First-principles data

SiO$_2$/GaN structure with polar interfaces, N atom (bonded to 1 Ge at 1.78 Å and 3 Ga at 2.04 to 2.06 Å; bonded to the added Ge; 1.3 Å into the GaN from the interface at the Ga face (0001) of GaN) at a Ga dangling bond (backed by three N) with Ge in place of the Ga (charge +2; 1.2 Å into the GaN from the interface at the Ga face (0001) of GaN) in a stack
functional: r²SCAN ΔSCF on HSE06 geometries
remark: atoms' shifts narrowly missed their lab check; one small model of the interface
N 1s CLS vs. the mean BE in the defect-free GaN interior: 1.59 eV

Pt(111) (clean surface), Hf atom (bonded to 3 N and 5 C) of intact adsorbed HfCp(NMe2)3, coverage 0.94 × 10¹⁴ cm⁻²
functional: r²SCAN ΔSCF on r²SCAN+rVV10 geometries
remark: its lab check passed, but had no case like this; its calibration, in a metal, may not carry over; less sure for a transition metal in a compound
Hf 4f7/2 core-level binding energy relative to E$_F$ (calibrated against one experimental peak): 16.19 eV

CoAl (space group No. 221), P interstitial (P$_\text{i}$), p(PH$_3$) = p(H$_2$) = 1 bar, assuming no compound formation
functional: r²SCAN+rVV10 on rescaled r²SCAN geometries
remark: not checked against measurements; run without spin, though r2SCAN would give the crystal moments; the small cell strains the interstitial, raising its energy
log10 of the phosphorus solubility (atoms per host atom) at 100 °C: -82.1
log10 of the phosphorus solubility (atoms per host atom) at 400 °C: -44.9
log10 of the phosphorus solubility (atoms per host atom) at 800 °C: -27.5

w-AlN, Zn–Ge complex (Zn$_\text{Al}$–Ge$_\text{Al}$), charge +1, spin 1/2, about C1 symmetry, nucleus: Zn with 4 N at 1.95 to 2.22 Å, part of the defect, 2.22 Å from the atom with the most spin
functional: PBEsol on HSE06 geometries
C$_Q$(⁶⁷Zn): 44.9 MHz
local spin population from Voronoi analysis: 0.058 electrons

OH adsorbed on the Ir(111) surface precovered with 6.8 × 10^14 CN/cm², 1.03 nm² of surface per periodic cell
functional: rev-vdW-DF2
remark: the layer rearranges into a higher form than its reference, and a lower one may exist; the search may have missed a lower arrangement of the layer
d$_{min}$(O–Ir), adsorbate O to surface Ir: 1.93 Å
O–H bond distance in the adsorbate: 0.99 Å

carbon interstitial close to the amorphous Al$_2$O$_3$/amorphous InGaZn$_4$O$_7$ interface, 2.0 Å deep in a-Al$_2$O$_3$ from interface 2, coordination 1 Al + 2 O (q = +2), 2 Al + 1 O (q = 0)
functional: HSE06
remark: one site in one model; one charge is only metastable; includes a wider rearrangement of the stack; not converged with the cell's size; this method missed its lab check
trap energy E$_T$ − E$_V$ for the +2/0 transition, with respect to the a-Al$_2$O$_3$ valence band: 3.39 eV
E$_{CBM}$(a-Al$_2$O$_3$) − ε(+2/0): 2.04 eV

hydrogen-terminated germanium (110) with one Ge-H bond per top-layer atom, etch step (*Ge)(*GeH)2GeH + Cl2(g) → (*Ge)(*GeH)GeHCl + *GeHCl (Cl2 breaking the Ge-Ge chain bond), computational cell spanning 1.36 nm² in the surface plane
functional: r²SCAN+rVV10
remark: its k-points omit Γ, so the gap may be too wide
E$_{HOMO}$ − E$_{vac}$ of the slab before reaction: -4.97 eV
position of the slab's lowest empty level prior to reaction, with the vacuum level set to zero: -2.85 eV
top of the slab's occupied states relative to vacuum at the end of the step, with any evolved gas removed: -5.34 eV
E$_{LUMO}$ − E$_{vac}$ of the slab (after the step, any gaseous product desorbed): -3.35 eV

α-Al$_2$O$_3$, Na substituting for Al (Na$_\text{Al}$)
functional: DD-RSH-CAM
remark: the host's gap may be too wide
acceptor level (0/-) above E$_v$: 2.56 eV